Calculated properties

According to r²SCAN+rVV10, one He atom in Y2Si2O7 in non-crystalline form (at one cell's bottleneck, in a ring of 3 Y, 1 Si and 4 O atoms, centred 1.77 Å from the nearest atom of the undisturbed glass, closest contact He to O 2.12 Å, at the transition state) (remark: a learned potential made the glass; bonds of the glass change) has a net Bader charge of the helium atom of -0.03 e, a largest shift in position of a host atom of 0.40 Å and a glass-network distortion energy ΔE_dist of 0.34 eV.
At the r²SCAN+rVV10 level, one He atom in La2Si2O7 in non-crystalline form (energetically preferred site in one glass model, centered 2.55 Å from the nearest atom of the unperturbed network, closest approach He–O at 2.59 Å, guest at rest) (remark: a learned potential made the glass) shows a net Bader charge of the helium atom of -0.02 e, a largest shift in position of a host atom of 0.05 Å and a glass-network distortion energy ΔE_dist of 0.01 eV.
According to r²SCAN+rVV10, one He atom in amorphous GeSe (at one cell's bottleneck, centred 2.15 Å from the nearest atom of the undisturbed glass, closest contact He to Se 2.60 Å, at the transition state) (remark: a learned potential made the glass) has a net Bader charge of the helium atom of -0.04 e, a largest shift in position of a host atom of 0.48 Å and a glass-network distortion energy ΔE_dist of 0.20 eV.
At the r²SCAN+rVV10 level, one He atom in GeSe2 in non-crystalline form (at one cell's bottleneck, in a ring of 10 Ge and 10 Se atoms, centred 2.5 Å from the nearest atom of the undisturbed glass, closest contact He to Se 2.70 Å, at the transition state) (remark: a learned potential made the glass) shows a net Bader charge of the helium atom of -0.03 e, a largest shift in position of a host atom of 0.26 Å and a glass-network distortion energy ΔE_dist of 0.06 eV.